DFT results

compound & space group & system & method & remark & Hf-177 isotropic HFCC [MHz] & dipolar ¹⁷⁷Hf hyperfine coupling constant T (A∥ = a_iso + 2T) [MHz] \\
\hline
monoclinic hafnium oxide & P21/c & Co interstitial defect (Co(i)), charge +1, spin 1, about Ci symmetry, nucleus: Hf with 7 O at 2.04 to 2.24 Å, 3.79 Å from the atom with the most spin, mean of 2 alike & DD-PBE0 on HSE06 geometries & hardly checked against measurements for such a metal; the isotropic part lacks core polarization & 0.49 & 0.16 \\